First-principles data

Q: What does HSE06 give for the Ti-N pair (Ti_Hf–N_i) in baddeleyite-type hafnia (charge 0, spin 1/2, about C1 symmetry, nucleus: Ti with 7 O at 1.94 to 2.54 Å and 1 N at 2.04 Å, part of the defect, 2.04 Å from the atom with the most spin) (remark: transition-metal guests' couplings missed their lab check; this charge is never the stable one; much of the isotropic part may be the PAW potential's error; the orbital term is left out, and may be large)?
A: The isotropic ⁴⁷Ti hyperfine coupling a is 1.92 MHz.

Q: What does PBEsol on HSE06 geometries give for the Na-Na pair (Na_Sr–Na_Sr) in tetragonal STO (space group I4/mcm) (charge -1, spin 1/2, about C1 symmetry, nucleus: Ti with 6 O at 1.84 to 2.09 Å, 2.07 Å from the atom with the most spin, mean of 2 alike) (remark: this charge is never the stable one; some of the distortion may be the host's own)?
A: The isotropic ⁴⁷Ti hyperfine coupling a is 1.95 MHz, the axial ⁴⁷Ti hyperfine coupling b (A∥ = a + 2b) is -0.09 MHz, the quadrupole coupling eQVzz/h of ⁴⁷Ti is -7.55 MHz and the net spin on the atom (in its Voronoi cell) is -0.019 electrons.

Task: estimate the r2SCAN on HSE06 geometries result for a Ru-on-Ti substitution (Ru_Ti) in rutile (titanium dioxide) (charge -1, spin 1/2, about D2h symmetry, nucleus: Ti with 6 O at 1.94 to 2.01 Å, 3.57 Å from the atom with the most spin, mean of 4 alike) (remark: hardly checked against measurements for such a metal; in a test radical the isotropic part was over 25% off the all-electron value).
Answer: isotropic ⁴⁷Ti hyperfine coupling a 0.53 MHz and axial ⁴⁷Ti hyperfine coupling b (A∥ = a + 2b) 0.20 MHz

Task: estimate the HSE06 result for the P-Ti pair (P_Si–Ti_Hf) in hafnium silicate (space group I41/amd) (charge -2, spin 1/2, about C1 symmetry, nucleus: Ti with 7 O at 2.05 to 2.55 Å, part of the defect and with the most spin) (remark: transition-metal guests' couplings missed their lab check; much of the isotropic part may be the PAW potential's error; the orbital term is left out, and may be large).
Answer: isotropic ⁴⁷Ti hyperfine coupling a 48.4 MHz

Task: estimate the DD-PBE0 on HSE06 geometries result for the F-Ti pair (F_O–Ti_Hf) in HZO (space group Pc) (polar orthorhombic phase, Hf and Zr in alternate (001) planes, charge -1, spin 1, on the O site with 2 Hf and 1 Zr at a mean 2.11 Å, about C1 symmetry, nucleus: Ti with 6 O at 2.16 to 2.40 Å and 1 F at 2.19 Å, part of the defect and with the most spin) (remark: transition-metal guests' couplings missed their lab check; much of the isotropic part may be the PAW potential's error; the orbital term is left out, and may be large).
Answer: isotropic ⁴⁷Ti hyperfine coupling a 40.7 MHz

Task: estimate the r2SCAN on HSE06 geometries result for the Ti-vacancy pair (Ti_Mg–V_Mg) in magnesium oxide (charge -1, spin 1/2, about Cs symmetry, nucleus: Ti with 6 O at 1.95 to 2.17 Å, part of the defect and with the most spin) (remark: transition-metal guests' couplings missed their lab check; much of the isotropic part may be the PAW potential's error; the orbital term is left out, and may be large; in a test radical the isotropic part was over 25% off the all-electron value).
Answer: isotropic ⁴⁷Ti hyperfine coupling a 27.8 MHz